DFT results

solid Ga(C11H13N2O)(Me)2 (C11H13N2O has SMILES CC([O-])=CC(C)=NCc1ccccn1), molecular crystal, space group Pnma, 4 formula units per primitive cell, hypothetical packing copied from the Al analogue / PBE0-D4//rev-vdW-DF2 (remark: the same calculation in rev-vdW-DF2 missed its lab check on differences between like compounds) / electronic energy change on sublimation (no vibrational terms) 106.6 kJ mol⁻¹ / sublimation enthalpy at 298 K, estimated as the static lattice energy magnitude minus 2RT 101.6 kJ mol⁻¹ / DFT-D4 dispersion term in the electronic sublimation energy 115.0 kJ mol⁻¹
gas-phase reaction [ZnH2]2 → 2 ZnH2 / ωB97M-V//PBE0-D3(BJ) (remark: not checked against measurements) / dissociation enthalpy at 298 K 44.4 kJ mol⁻¹ / Gibbs energy change on reaction at 298 K and 1 bar 11 kJ mol⁻¹ / Gibbs energy change on reaction at 500 K and 1 bar -12 kJ mol⁻¹ / Gibbs energy change on reaction at 700 K and 1 bar -34 kJ mol⁻¹